When V2Ag3Zn (space group P4/mmm) is calculated with v2-sregTM (remark: not the ground state; doubtful), the DOS within ~0.2 eV of E_F is 1.111 states/eV per atom. When LaZrPd2Sb2 (space group P-3m1) is calculated with LDA, the DOS within ~0.2 eV of E_F is 0.542 states/eV per atom. When SrAgIn2 (space group R3m) is calculated with PBEsol, the DOS within ~0.2 eV of E_F is 0.396 states/eV per atom, the average Fermi velocity is 7.186 10⁵ m/s, the Voigt–Reuss–Hill shear modulus is 19.41 GPa, the Hill-averaged Young's modulus is 50.51 GPa, the C11 is 84.38 GPa and the C12 is 41.75 GPa. When ZrPtPdZn (space group Imm2) is calculated with HSEsol, the DOS within ~0.2 eV of E_F is 0.465 states/eV per atom and the average Fermi velocity is 6.207 10⁵ m/s.